At the PET-MAD-S 1.6 (machine-learned potential) level, Al4NbMo (P2, #3) (remark: without LO-TO splitting) shows a highest Γ-point phonon frequency of 375 1/cm. According to DFT-PBEsol, B2 ruthenium aluminide (+2% (001) biaxial strain) (remark: without LO-TO splitting) has a highest Γ-point phonon frequency of 312 1/cm.